Calculated properties

[LDA] Ruddlesden-Popper Sr5Ti4O13, (001) film clamped to the lattice of SrVO3, space group Ccce, the ideal Ruddlesden-Popper cell's axes a ≤ b (remark: the same calculation in PBEsol on the r2SCAN+rVV10 structure missed its lab check): optical permittivity along a = 5.93, optical permittivity along b = 5.93, optical permittivity along c = 5.63
[LDA] TiO₂ anatase, (112)-oriented film under +2% biaxial strain, space group C2/c, axes of the ideal anatase cell with a ≤ b (remark: the same calculation in PBEsol on the r2SCAN+rVV10 structure missed its lab check): optical permittivity along a = 6.90, optical permittivity along b = 6.90, optical permittivity along c = 6.35
[PBEsol] rock-salt-structured MgO with Mg-site Be substitution (1 in 16 f.u.), epitaxial (001) film, in-plane biaxial strain of +1%, monoclinic Cm, pseudocubic a ≤ b (remark: the same calculation in PBEsol on the r2SCAN+rVV10 structure missed its lab check): optical permittivity along a = 3.22, optical permittivity along b = 3.22, optical permittivity along c = 3.19
[PBEsol on r²SCAN+rVV10 geometries] rutile TiO2 with 2 B for Ti and 1 O vacancy in 12 formula units, lowest arrangement found, stress-free, space group P1, the ideal rutile cell's axes a ≤ b (remark: this method missed its lab check; the rutile cell is partly reconstructed; the rutile cell can't hold a distortion that may lower it): optical permittivity along a = 6.15, optical permittivity along b = 6.16, optical permittivity along c = 6.78
[PBEsol] perovskite (SrTiO₃)_8 containing 6 substitutional Zr at Ti positions, P21, one SQS, σij = 0, pseudocubic frame with a ≤ b ≤ c (remark: the same calculation in PBEsol on the r2SCAN+rVV10 structure missed its lab check): optical permittivity along a = 4.95, optical permittivity along b = 4.97, optical permittivity along c = 4.80
[PBEsol] Ruddlesden-Popper Sr5Ti4O13, (001) film at -0.5% biaxial strain, space group Ccce, the ideal Ruddlesden-Popper cell's axes a ≤ b (remark: the same calculation in PBEsol on the r2SCAN+rVV10 structure missed its lab check): optical permittivity along a = 5.88, optical permittivity along b = 5.88, optical permittivity along c = 5.66
[r²SCAN+rVV10] rutile TiO2 with 1 Y for Ti and 1 P for Ti in 8 formula units, lowest arrangement found, stress-free, space group P1, the ideal rutile cell's axes a ≤ b (remark: not checked against measurements; from finite fields, so perhaps 2-3% low): optical permittivity along a = 4.90, optical permittivity along b = 5.14, optical permittivity along c = 5.74
[LDA] perovskite (BaTiO₃)_8 containing 6 substitutional Zr at Ti positions, one quasi-random cell, stress-free, space group Cmc21, pseudocubic axes a ≤ b ≤ c (remark: the same calculation in PBEsol on the r2SCAN+rVV10 structure missed its lab check): optical permittivity along a = 5.21, optical permittivity along b = 5.21, optical permittivity along c = 5.04
[LDA] rutile (100) TiO₂/GeO₂ SL, 2 and 2 cation planes in turn, stress-free, space group Pmn21, the ideal rutile cell's axes (remark: the same calculation in PBEsol on the r2SCAN+rVV10 structure missed its lab check): optical permittivity along a = 5.43, optical permittivity along b = 5.53, optical permittivity along c = 6.76
[LDA] TiO₂ (rutile phase, 8-f.u. supercell, 1 Ti replaced with Sn), (001) film, 0% biaxial strain, space group C2/m, ideal rutile axes with a ≤ b (remark: the same calculation in PBEsol on the r2SCAN+rVV10 structure missed its lab check): optical permittivity along a = 6.89, optical permittivity along b = 6.89, optical permittivity along c = 8.12
[PBEsol on r²SCAN+rVV10 geometries] rutile cell of 24 TiO₂ formula units with 2 Ti replaced with Ga and 1 O atom removed, lowest arrangement found, stress-free, space group Amm2, the ideal rutile cell's axes a ≤ b (remark: this method missed its lab check): optical permittivity along a = 6.85, optical permittivity along b = 6.85, optical permittivity along c = 8.20
[PBEsol on r²SCAN+rVV10 geometries] anatase cell of 8 TiO₂ units with gallium replacing 1 of the titanium atoms and 1 Li in the interstices, energetically preferred among sampled configurations, mechanically free, P222 structure, axes a ≤ b of the anatase parent cell (remark: this method missed its lab check): optical permittivity along a = 6.46, optical permittivity along b = 6.46, optical permittivity along c = 5.89